Calculations on SrNbO3(100) [Pnma] on an Au(110) [Fm-3m] substrate, coincidence cell 3 with r2SCAN+rVV10 yield an interface separation energy of 2.19 J m-2, a shortest nearest-neighbor distance across the interface of 2.71 Å and a work function difference (SrNbO3 minus Au) of -2.60 eV.

Calculations on MoO2(10-1) [P2_1/c] on a Cu(110) [Fm-3m] substrate, coincidence cell 2 with r2SCAN+rVV10 yield an interface separation energy of 1.37 J m-2, a shortest nearest-neighbor distance across the interface of 1.87 Å and a work function difference (MoO2 minus Cu) of 1.57 eV.

With r2SCAN+rVV10 with HSE06 band edges, we obtain for antimonene on PtS2 a CBO (antimonene relative to PtS2) of 0.685 eV.

With r2SCAN+rVV10, we obtain for Ta3Al2C(100) [P4_132] on a Nb3Ge(100) [Pm-3n] substrate an interface separation energy of 4.87 J m-2, a shortest nearest-neighbor distance across the interface of 2.17 Å and a work function difference (Ta3Al2C minus Nb3Ge) of 0.419 eV.

With r2SCAN+rVV10, we obtain for CuAl(001) [C2/m] on a NiSi(111) [Pnma] substrate an interface separation energy of 3.25 J m-2, a shortest nearest-neighbor distance across the interface of 2.26 Å and a work function difference (CuAl minus NiSi) of -0.0870 eV.

Calculations on WC-type VN [P-6m2, #187] with r2SCAN meta-GGA yield a formation energy from the elements of -1.35 eV atom⁻¹. Experimentally, VN (Fm-3m) has a formation enthalpy of -220 kJ/mol, or -1.14 eV/atom.

With r2SCAN+rVV10, we obtain for I41/amd YSi2(001) on I-4 Cu2ZnGeTe4(001) (remark: this method failed a lab check: work of separation) an interface separation energy of 1.05 J m-2.

With r2SCAN+rVV10 with HSE06 band edges, we obtain for Y2SiO5(10-1) [C2/c] covered by Mg(10-11) [P6_3/mmc] (remark: this method failed a lab check: a barrier's change between two metals on one substrate) an n-type Schottky barrier of 1.27 eV and a p-type Schottky barrier of 5.29 eV.